First-principles data

elementary step AlH(CH3)2* → Al(CH3)2* + H* on Al3Ta(110) (Al termination) with N(CH3)2 pre-adsorbed at 3.6 per nm², slab cell with a surface area of 1.4 nm² / rev-vdW-DF2 / d_TS(Al-H), breaking bond 2.98 Å / absolute value of the transition-state imaginary frequency, frozen slab 204 1/cm / net charge on the adsorbate at the saddle point (Bader partitioning) -1.20 e / ΔE_ZPE‡ for the forward reaction -0.07 eV